Computed values

Within r2SCAN, Ag3Co3Ru2 in No. 25 (remark: doubtful: it includes the strain energy of another functional's geometry) is found to have a formation energy of 0.46 eV per atom.
Within mBEEF, Fe2O in No. 164 is found to have a DOS within ~0.2 eV of EF of 0.677 states/eV per atom, an average vF of 2.558 10⁵ m/s, a spin polarisation near the Fermi level of -82.33 % and a maximum local spin moment of 3.285 Bohr magnetons.